Computed values

With HSE, we obtain for iron at the germanium position in rutile GeO$_{2}$ (charge -1, spin 5/2, about D2h symmetry, nucleus: Fe with 6 O at 1.96 to 1.99 Å, part of the defect and with the most spin) (remark: transition-metal guests' couplings missed their lab check; the orbital term is left out, and may be large) a ⁵⁷Fe hyperfine coupling constant A$_{1}$ (principal values A$_{1}$, A$_{2}$, A$_{3}$ in order of increasing magnitude) of -20.6 MHz, a principal component of the ⁵⁷Fe hyperfine tensor (second largest in magnitude) of -20.6 MHz, a ⁵⁷Fe hyperfine A-tensor principal value (largest in magnitude) of -20.8 MHz and a core-polarization contribution to the ⁵⁷Fe isotropic hyperfine coupling constant of -30.0 MHz.